When the (010) surface of BaSn (Cmcm) (ending in Ba over Sn) is calculated with r2SCAN meta-GGA, the work function φ is 1.8 eV.
We ran r²SCAN+rVV10 with HSE06 band edges on a Sb vacancy defect (VSb) in InS₃Sb (Pnma, #62) (remark: further charges may be stable) and found that its 0–0 transition energy for electron capture starting from charge state -2 is 1.33 eV, its lattice reorganization energy λ (e⁻ capture, initial q = -2) is 0.34 eV, its mean phonon energy Eph for capture of an electron by the -2 charge state is 22 meV, its Huang–Rhys factor S (lower bound, electron capture, q = -2) is 15.6, its classical electron capture barrier for charge state -2 is 0.73 eV and its luminescence band maximum for radiative capture of an electron by the defect with charge -2 is 0.99 eV.
When a disordered solid solution of Ba₀.₉Sr₀.₁WO₄ (I4₁/a, #88) is calculated with r2SCAN meta-GGA, the average volume per atom is 17 Å³ per atom.
When Al vacancy in AgCd2AlS4 (I-42m) is calculated with r²SCAN with HSE06 band edges (remark: further charges may be stable), the unpaired electron count at charge +3 is 0.00, the unpaired electron count at charge +2 is 1, the unpaired electron count at charge +1 is 0.00, the unpaired electron count at charge 0 is 1, the unpaired electron count at charge -1 is 0.00 and the unpaired electron count at charge -2 is 1.
We ran r²SCAN+rVV10 with HSE06 band edges on substitutional Mg on the In site (MgIn) in As₂GaIn (I4̄2d, #122) (at the defect's most favorable μ limit) and found that its ΔEf(q = 0) with the Fermi energy at the VBM is 0.80 eV and its ΔEf(q = -1) with the Fermi energy at the VBM is 0.83 eV.
When the (1 0 0) BT2 surface (C2/m, #12) (O-terminated, with TiO beneath, from the bulk band edges) is calculated with r2SCAN meta-GGA, the valence band maximum below the vacuum level is 6.1 eV.
We ran r2SCAN meta-GGA on a neutral Ag vacancy defect (VAg) in chalcopyrite silver gallium diselenide (silver chemical potential at its upper limit) and found that its formation energy before relaxation is 0.97 eV.
We ran r²SCAN with HSE06 band edges on Ba vacancy in Ba4Zr3O10 (I4/mmm) (site 4e at 0 0 0.3) (remark: further charges may be stable) and found that its luminescence band width at room temperature for capture of an electron by the defect with charge -1 is 0.68 eV.
We ran HSE06 hybrid DFT on substitutional Cl on the O site (ClO) in BT4 (Pmmn, #59) (at (0.25, 0.6, 0.94) on a 4e lattice site) (remark: further charges may be stable) and found that its (0/+) defect level above the top of the valence band is 3.80 eV and its (0/+) defect level below the bottom of the conduction band is 0.66 eV.
When the (101̄0) C₂PtRb₂ surface (P3̄m1, #164) (Rb-terminated, with PtC₂ beneath) is calculated with r2SCAN meta-GGA (remark: The ionisation energy lies outside the usual range, so it may be wrong), the surface energy is 0.2 J/m².
We ran r2SCAN meta-GGA on the (0001) C₄Nb₃Zr surface (R3̄m, #166) (terminated by half a layer of Zr, with C beneath) and found that its isotropic part of the surface stress tensor (positive for tension) is 2.1 N/m.
We ran HSE06 hybrid DFT on C on N's site next to Y on Al's site in wurtzite AlN (P63mc) (remark: C_N–Y_Al(+4) may not be converged; shallow levels aren't counted) and found that its highest stable charge state is 4 e.